crystal; symmetry; system; functional; remark; result
rhombohedral Bi4AuPd2; R-3m; at 2 GPa; r²SCAN; -; ΔV/V -2.193 %
chalcopyrite cadmium germanium diarsenide; -; -1.5% biaxial strain in the (110) plane; r²SCAN; -; "E(ε) − E(0) 4.239 meV/atom; average in-plane stress (tensile positive) -1.764 GPa"
trigonal Zn3Mg3S2Se4; P3m1; at 4 GPa; r²SCAN; -; electron band mass 0.19 m_e
orthorhombic Al3CuNi; Imm2; -; M11-L; -; DOS within ~0.2 eV of EF 0.297 states/eV per atom
cubic CdBe3S4; P-43m; -; GGA-PBEsol; -; "VRH shear modulus G 40.91 GPa; Young's modulus (Voigt–Reuss–Hill average) 105.8 GPa; C11 126.2 GPa; C12 65.26 GPa; C44 49.86 GPa"
orthorhombic Rb2GeSb2; Ibam; -; r²SCAN; -; volume per atom 40.6 A^3/atom
hexagonal GaInAl4N2; P-6m2; -; PET-OMat-S (machine-learned potential); without LO-TO splitting; highest phonon wavenumber at q = 0 (without LO–TO splitting) 468 cm-1
trigonal PbCd3SeTe3; P3m1; -; PBEsol+D3(BJ); doubtful: it includes the strain energy of another functional's geometry; enthalpy of formation -0.21 eV per atom